Computed values

r²SCAN run on cubic BAs (space group F-43m), (211) surface (remark: may be polar) finished: surface energy = 1.9 J/m²